Calculated properties

[r2SCAN+rVV10] clean rutile TiO2(110), surface Ti atom (bonded to 5 O, and to O of the adsorbate; 1.3 Å below the adsorbate-free surface's top heavy atom; one of 2 alike) beside reacted HCOOH (split into CHO2 (on Ti) and H (on O)), coverage 0.87 per nm² (remark: other products may be lower): shortest Ti-O bond distance = 1.93 Å, maximum bond distance r_max(Ti–O) = 1.96 Å, bond length between surface Ti and adsorbate O = 2.06 Å